First-principles data

Formula & Symmetry & System & Theory & Remark & Work function φ [eV] \\
\hline
ordered MoS$_{0.5}$Te$_{1.5}$ & - & Bi$_{Te}$ defect (site 2 of 3) in a sheet, 1 out of 18 & GGA-PBEsol & doubtful & 5.06 \\
YTe2 & P4/nmm & (100) surface, 15.3 Å film & optPBE-vdW & - & 5.05 \\
Sc$_2$PtSn & - & film, in (110) orientation,, film thickness ~9 Å, plane indexed on the ordered lattice & r²SCAN & - & 3.75 \\
WTi$_2$O$_6$ & - & film, in (10$\bar{1}$0) orientation,, film thickness ~13 Å, plane indexed on the ordered lattice & r²SCAN & doubtful & 3.22 \\
HfNb$_2$C$_3$ (10$\bar{1}$0) surface & P$\bar{3}$m1 & 8.3 Å thick & r²SCAN & - & 4.28 \\
MgScHfFe (110) surface & P4mm & 6.5 Å thick & HSE & - & 3.81 \\
Rh$_2$B (010) surface & Pnma & 7.5 Å thick & GGA-PBEsol & - & 5.11 \\
SrAg$_2$GeSi (100) surface & I4mm & 4.4 Å thick & GGA-PBEsol & - & 3.55 \\